At the GGA-PBE level, MnNi3O4 (P2/m, no. 10) shows a net spin moment of 0.00 Bohr magnetons per atom.